formula  space group  system  functional  result
BaZnOS  P3m1  (11-20) surface, 8.0 Å film  HSE06 hybrid DFT  electron affinity 1.5 eV
InGa2Al4P7  #44  neutral vacancy on the Ga sublattice (V_Ga) (site 1 of 2), 28-atom cell  HSE06 hybrid DFT  computed largest energy gap near the Fermi level 0.982 eV; computed gap between the highest occupied and lowest unoccupied levels 0.000 eV